[harmonic transition-state theory on RPBE//rev-vdW-DF2] step CH₃CH₂I* → CH₂CH₂I* + H* on DMBD-precovered Ru(0001) (1.3 DMBD/nm²), 1.59 nm² cell, dmbd: 2,3-dimethylbutadiene (remark: any barrier to entering the layer is left out; may be too fast, as any rise to the separated fragments isn't counted; a reactant or product has no intact minimum; further bonds break past the saddle): log10 γ (reaction probability per gas-phase collision with the surface, no blocking by the layer, 300 °C) = -2.3